Simulation summary

Compound & Space group & Case & Method & Remark & Result \\
\hline
monoclinic ZrO2 & P21/c & Fe on Zr's site, net spin 5 μB at charge +1 and 4 μB at charge 0 & HISS & the spin is unsure; a lower electronic state was found; the host also self-traps holes; such values missed their lab check & optical ionization energy (vertical) for hole detrapping from charge +1 2.79 eV \\
monoclinic HfO2 & P21/c & Al on Hf's site next to a vacancy of O, on the O site with 3 Hf neighbours at a mean 2.08 Å, net spin 1 μB at charge +2 and 0 μB at charge +1, in a metastable form at charge +1 & r²SCAN & one charge would lose its carrier to a band; the host also self-traps holes; such energies were too low in their lab check & optical ionization energy (vertical) for hole detrapping from charge +2 1.34 eV \\
alpha-quartz silicon dioxide & P3221 & zirconium-vacancy pair (Zr(Si)–V(O)), net spin 0 μB at charge 0 and 1 μB at charge -1 & r²SCAN & such energies were too low in their lab check & vertical photoionization energy for electron emission from charge state -1 1.81 eV; vertical emission energy for recombination of a valence band hole with the defect in charge state -1 4.80 eV \\
anatase titania & I41/amd & substitutional zinc impurity at the titanium site (Zn(Ti)), net spin 1 μB at charge +1 and 0 μB at charge 0 & HSE & the same atoms are lower as another defect; the host also self-traps holes; such energies were too low in their lab check & optical ionization energy (vertical) for hole detrapping from charge +1 2.43 eV \\